Calculated properties

We ran HSE06 at r²SCAN's lattice on a N interstitial defect (N_i) in beta-Ga2O3 (charge -1, at a 3-fold site of O, Cs symmetry, local vibrational mode: the only one, mainly a stretch of O-N) (remark: its lab check passed, but had no case like this) and found that its harmonic wavenumber is 1089 cm-1.
We ran rev-vdW-DF2 on the band of the Si-O stretch of OH bonded to Si (mixed with the bend of OH bonded to Si; motion of the slab's own bonds; 4 modes per cell) at the reacting site before the step O-H* + Si(nPr)(OMe)3 → O-Si(nPr)(OMe)2* + MeOH on low-cristobalite SiO2(101) (single-silanol coverage: 4.9 nm⁻²) (1.6 nm² cell) (remark: such values missed their lab check in r2SCAN+rVV10) and found that its harmonic wavenumber (intensity-weighted mean) is 883 cm-1.
When the band of the bend of OH bonded to two Al (the highest in wavenumber of 4 such; one mode per cell) at the reacting site after the step O-H* + MoOCl4 → O-MoOCl3* + HCl on hydroxylated α-Al2O3(0001) (15.3 bridging OH/nm²) (1.4 nm² cell) is calculated with PBEsol (remark: such values missed their lab check in r2SCAN+rVV10; the product may have lower forms), the harmonic wavenumber is 983 cm-1.
We ran rev-vdW-DF2 on the band of the rock of SiH3 bonded to Si (the lower in wavenumber of 2 such; one mode per cell) at the reacting site after the step Si2H6(g) → Si2H5* + H* (at the two atoms of one dimer (bare Si and bare C)) on bare Si(001)-2×1 (2.4 nm² cell) (remark: the product may have lower forms) and found that its harmonic wavenumber is 460 cm-1.
We ran PBEsol at r²SCAN's lattice on an O–Sn defect pair (O_i–Sn_Hf) in baddeleyite-type HfO2 (charge +2, C1 symmetry, local vibrational mode: the only one) (remark: its lab check passed, but had no case like this; may lie within the host's longitudinal optical band) and found that its harmonic wavenumber is 843 cm-1.
When gaseous OsF3⁺ (triplet, cation of: osmium trifluoride) is calculated with ωB97X-D3(BJ), the harmonic wavenumber (mode 1 of 6 in ascending order) is 159 cm-1, the harmonic wavenumber (mode 2 of 6 in ascending order) is 183 cm-1, the harmonic wavenumber (mode 3 of 6 in ascending order) is 185 cm-1, the harmonic wavenumber (mode 4 of 6 in ascending order) is 817 cm-1, the harmonic wavenumber (mode 5 of 6 in ascending order) is 818 cm-1 and the harmonic wavenumber (mode 6 of 6 in ascending order) is 826 cm-1.
We ran r²SCAN+rVV10 on the band of the Al-O stretch of O bonded to Al and Mo (mixed with the Mo-O stretch of O bonded to Al and Mo; motion of the slab's own bonds; one mode per cell) at the reacting site after the step MoO2Cl2 → MoO2Cl* + Cl* on bare AlN(10-10) (0.9 nm² cell) (remark: the product may have lower forms) and found that its harmonic wavenumber is 668 cm-1.
When the band of the scissor of CH2 bonded to C and S (one mode per cell) at the reacting site after the step EtSH → SEt* + H* (EtSH dissociates at a bond to H) on pristine Cu(111) (0.9 nm² cell) is calculated with PBEsol (remark: such values missed their lab check in r2SCAN+rVV10; the product may have lower forms), the harmonic wavenumber is 1370 cm-1.
When a H–Mg defect pair (H_i–Mg_Si) in β-Si3N4 (P63/m) (charge 0, Cs symmetry, local vibrational mode: the 3rd highest of 3 found about its light atoms, mostly of atoms other than the defect's H, in a phonon gap) is calculated with PBEsol at r²SCAN's lattice (remark: its lab check passed, but had no case like this; may lie within the host's longitudinal optical band), the harmonic wavenumber is 754 cm-1.
When the band of the rock of CH3 bonded to N (the 3rd highest in wavenumber of 3 such; 2 modes per cell) at the reacting site before the step NMe2* + H* → HNMe2 (earlier: HNMe2 dissociates at a bond to H) on bare Ru(0001) (1.0 nm² cell) is calculated with rev-vdW-DF2 (remark: such values missed their lab check in r2SCAN+rVV10), the harmonic wavenumber (intensity-weighted mean) is 1019 cm-1.
We ran RPBE at r²SCAN's lattice on an O–P defect pair (O_i–P_C) in 4H-SiC (4H polytype, charge -1, Cs symmetry, local vibrational mode: the only one found about its light atoms, mainly a stretch of Si-O) (remark: the structure may be metastable in r2SCAN) and found that its harmonic wavenumber is 994 cm-1.
We ran ωB97X-D3(BJ) on gaseous WI3⁺ (triplet, cation of: tungsten triiodide) (remark: a ground state's spin is unsure) and found that its harmonic wavenumber (mode 1 of 6 in ascending order) is 26 cm-1, its harmonic wavenumber (mode 2 of 6 in ascending order) is 28 cm-1, its harmonic wavenumber (mode 3 of 6 in ascending order) is 53 cm-1, its harmonic wavenumber (mode 4 of 6 in ascending order) is 213 cm-1, its harmonic wavenumber (mode 5 of 6 in ascending order) is 266 cm-1 and its harmonic wavenumber (mode 6 of 6 in ascending order) is 283 cm-1.
When Si on Ga's site in InGaZnO4 (P2/m) (Ga and Zn ordered in rows, charge +1, Cs symmetry, local vibrational mode: the 2nd highest of 4) is calculated with r²SCAN (remark: its lab check passed, but had no case like this), the harmonic wavenumber is 853 cm-1 and the harmonic wavenumber (³⁰Si in place of ²⁸Si at the defect's Si) is 840 cm-1.
When the band of the skeletal bend at Mo bonded to Cl and three O (mixed with the skeletal bend at Ge bonded to three Ge and O; the lower in wavenumber of 2 such; one mode per cell) at the reacting site after the step O-H* + MoO2Cl2 → O-MoO2Cl* + HCl on Ge(100)-(2×1), with one OH and one H on each dimer, and every OH on the same side of the row (1.3 nm² cell) is calculated with r²SCAN+rVV10 (remark: the product may have lower forms), the harmonic wavenumber is 307 cm-1 and the harmonic wavenumber with D in place of H is 307 cm-1.
We ran ωB97X-D3(BJ) on gaseous NbF2Cl (name: chlorodifluoroniobium) and found that its harmonic wavenumber (mode 1 of 6 in ascending order) is 107 cm-1, its harmonic wavenumber (mode 2 of 6 in ascending order) is 115 cm-1, its harmonic wavenumber (mode 3 of 6 in ascending order) is 168 cm-1, its harmonic wavenumber (mode 4 of 6 in ascending order) is 417 cm-1, its harmonic wavenumber (mode 5 of 6 in ascending order) is 676 cm-1 and its harmonic wavenumber (mode 6 of 6 in ascending order) is 682 cm-1.
We ran r²SCAN on a B-for-As substitution (BAs) in zincblende GaAs (F-43m) (charge 0, C3v symmetry, local vibrational mode: the 2nd highest of 2) (remark: less sure, as it changed much in a smaller cell) and found that its harmonic wavenumber is 335 cm-1 and its harmonic wavenumber (¹⁰B in place of ¹¹B at the defect's B) is 348 cm-1.